First-principles data

Task: estimate the r2SCAN+rVV10 and r2SCAN result for RbCu2TaTe4 in Ama2.
Answer: elastic tensor component C44 14.4 GPa, elastic tensor component C55 13.7 GPa and elastic tensor component C66 1.7 GPa

Task: estimate the r2SCAN+rVV10 and r2SCAN result for AlGaMgSe₄ in I4̄, tetragonal.
Answer: elastic tensor component C11 57.1 GPa, elastic tensor component C12 25.4 GPa, elastic tensor component C13 35.1 GPa, elastic tensor component C33 57.6 GPa, elastic tensor component C44 33.1 GPa and elastic tensor component C66 26.5 GPa

Q: What does r2SCAN give for Ag₂In₂S₆Si in Cc, monoclinic?
A: The elastic tensor component C44 is 16.8 GPa, the elastic tensor component C55 is 19.6 GPa, the elastic tensor component C66 is 17.0 GPa, the elastic tensor component C15 is -2.8 GPa, the elastic tensor component C25 is 0.9 GPa and the elastic tensor component C35 is -1.5 GPa.

Q: What does r2SCAN and HSE06 give for Ca₇CuO₁₂Pt₂ in C2, monoclinic?
A: The elastic tensor component C11 is 192 GPa, the elastic tensor component C12 is 97.9 GPa, the elastic tensor component C13 is 74.0 GPa, the elastic tensor component C22 is 170 GPa, the elastic tensor component C23 is 67.4 GPa and the elastic tensor component C33 is 226 GPa.

Q: What does r2SCAN give for Li8N2Te in I41md?
A: The elastic tensor component C11 is 107 GPa, the elastic tensor component C12 is 23.9 GPa, the elastic tensor component C13 is 21.8 GPa, the elastic tensor component C33 is 102 GPa, the elastic tensor component C44 is 37.0 GPa and the elastic tensor component C66 is 41.5 GPa.

Q: What does r2SCAN+U and HSE06 give for Co₃CrSe₄ in P4̄3m, cubic?
A: The elastic tensor component C11 is 48.6 GPa, the elastic tensor component C12 is 20.1 GPa, the elastic tensor component C13 is 19.6 GPa, the elastic tensor component C22 is 50.9 GPa, the elastic tensor component C23 is 17.2 GPa and the elastic tensor component C33 is 55.4 GPa.

Q: What does r2SCAN give for MoO₇SeZn₂ in P2₁, monoclinic?
A: The elastic tensor component C11 is 116 GPa, the elastic tensor component C12 is 35.7 GPa, the elastic tensor component C13 is 46.3 GPa, the elastic tensor component C22 is 52.8 GPa, the elastic tensor component C23 is 32.1 GPa and the elastic tensor component C33 is 66.0 GPa.

Q: What does r2SCAN give for O₁₅Rb₂Si₆Ti in Cc, monoclinic?
A: The elastic tensor component C44 is 38.2 GPa, the elastic tensor component C55 is 32.5 GPa, the elastic tensor component C66 is 44.5 GPa, the elastic tensor component C15 is 3.7 GPa, the elastic tensor component C25 is -0.2 GPa and the elastic tensor component C35 is 15.0 GPa.

Q: What does r2SCAN+U and HSE06 give for F₆MnSrZn in P312, trigonal?
A: The elastic tensor component C11 is 109 GPa, the elastic tensor component C12 is 64.0 GPa, the elastic tensor component C13 is 57.4 GPa, the elastic tensor component C33 is 77.0 GPa, the elastic tensor component C44 is 36.8 GPa and the elastic tensor component C15 is 10.8 GPa.

Q: What does r2SCAN give for NaNbS₆ in Cc, monoclinic?
A: The elastic tensor component C44 is 11.6 GPa, the elastic tensor component C55 is 16.2 GPa, the elastic tensor component C66 is 11.2 GPa, the elastic tensor component C15 is 3.4 GPa, the elastic tensor component C25 is -1.1 GPa and the elastic tensor component C35 is -2.1 GPa.

Q: What does r2SCAN+U and HSE06 give for Cr₂O₆TiZn in R3, rhombohedral?
A: The elastic tensor component C11 is 361 GPa, the elastic tensor component C12 is 168 GPa, the elastic tensor component C13 is 142 GPa, the elastic tensor component C33 is 303 GPa, the elastic tensor component C44 is 91.3 GPa and the elastic tensor component C14 is 4.0 GPa.

Task: estimate the r2SCAN result for Al4SnO7 in Pmn21.
Answer: elastic tensor component C44 22.9 GPa, elastic tensor component C55 30.1 GPa and elastic tensor component C66 46.5 GPa